Computed values

OH-terminated m-HfO$_{2}$($\bar{1}$11) (terminal OH: 2.3 nm⁻², bridging OH: 2.3 nm⁻²), surface Hf atom (bonded to 6 O, and to N of the adsorbate; 1.5 Å below the adsorbate-free surface's top heavy atom; one of 2 alike) beside the adsorbed product of the step O-H* + W(NtBu)2(NMe2)2 → O-W(NtBu)2(NMe2)* + HNMe2, at a coverage of 0.76/nm² by r2SCAN ΔSCF on r2SCAN+rVV10 geometries (remark: its lab check passed, but had no case like this; the product may have lower forms; less sure for a transition metal in a compound) => Hf 4f7/2 BE shift from the substrate signal 0.01 eV, Hf 4f7/2 BE shift from the substrate line (initial-state part only) 0.06 eV, screening component of the substrate-referenced hafnium 4f7/2 binding-energy shift -0.05 eV